DFT results

Within PET-OMAD-S (machine-learned potential), tetragonal Te5Se3 (I4/mmm) (remark: doubtful: the cell and its end members may not have kept one structure) is found to have a ΔH_mix from the Cmmm end members Te and Se of -8.029 meV/atom.

The (110) surface of BeZnO2 (I-42d) (4.6 Å film) was studied in PBEsol, where its valence band maximum below the vacuum level equals 6.28 eV.

A neutral tin-on-zirconium antisite defect (SnZr) (next to 8 Zr) in cubic Zr3Sn (Fm-3m) (32-atom cell) was studied in PBEsol, where its average DOS within approximately ±0.4 eV of the Fermi level equals 1.054 states/eV per atom.

Within PET-OMat-S (machine-learned potential), the (010) surface of InGaSb2 (Cm) (5.7 Å film) is found to have a surface energy γ of 0.16 J/m^2.

SnSi3 (R3m) was studied in RPBE, where its average volume per atom equals 24.4 Å³/atom.

Within PBE, a (100)-oriented surface of orthorhombic NbW (Cmmm) (6.4 Å film) is found to have an electron work function of 3.78 eV.

Within PET-MAD-S 1.6 (machine-learned potential), bromine on the chlorine site (BrCl) in zinc-blende CuCl (F-43m) (1 in 16) is found to have a ΔE_sub of 0.28 eV.

Within PBE0, bromine on the selenium site (BrSe) (site 1 of 5) in monoclinic In6Ga2Se5S3 (Pm) (20% Br) (remark: doubtful) is found to have a net spin magnetic moment per cell of 0.250 μ_B and a maximum spin magnetic moment on a single atom of 0.028 μ_B.